compound; symmetry; functional; formation energy from the elements [eV atom⁻¹]
TiFe2MnS4; P-42m, No. 111; r2SCAN; -0.88